Simulation summary

Within LDA, SnSiO4 (P21) is found to have a calculated widest gap near the Fermi level of 2.352 eV and a calculated gap between filled and empty levels of 2.352 eV. Within r2SCAN, GeSi5N8 (I-4) is found to have a calculated widest gap near the Fermi level of 4.266 eV and a calculated gap between filled and empty levels of 4.266 eV.